gas-phase dissociative ionization e⁻ + WF5(NEt2) → WF5 + NEt2⁺ (rearranged) + 2 e⁻
functional: r2SCAN-D4//ωB97X-D3(BJ)
remark: not checked against measurements
thermodynamic threshold (T = 0 K): 8.53 eV

isolated neutral Fe–Sn diatomic system, lowest electronic state found, classical scattering, repulsive part of the potential, Fe projectile on a stationary Sn target, lab-frame energy
functional: scalar-relativistic r2SCAN
remark: not checked against measurements
cross-section for nuclear stopping at an energy of 147 eV: 283 eV Å²
cross-section for nuclear stopping at an energy of 441 eV: 528 eV Å²
cross-section for nuclear stopping at an energy of 1470 eV: 933 eV Å²
cross-section for nuclear stopping at an energy of 4411 eV: 1490 eV Å²

clean 2×1-reconstructed Si(001) surface, band of the antisymmetric Si-H stretch of SiH3 bonded to Ge (2 modes per cell) at the reacting site after the step SiH4(g) → SiH3* + H* (at neighbouring atoms of two dimers in one row (bare Si and bare Ge)), 2.4 nm² supercell
functional: rev-vdW-DF2
remark: the product may have lower forms
intensity-weighted harmonic frequency ΣI_iω_i/ΣI_i: 2153 1/cm

rutile TiO2 with 1 Zn for Ti and 1 O vacancy in 16 formula units, lowest arrangement found, stress-free, space group Cm, the ideal rutile cell's axes a ≤ b
functional: DFT (PBEsol)
remark: not checked against measurements; undoped rutile TiO2 comes out much too soft; includes local shifts around the defects
mean Ti polar displacement ⟨u_a⟩: 0.026 Å
average polar shift of Ti in the b direction: 0.026 Å
average polar shift of Ti in the c direction: 0.066 Å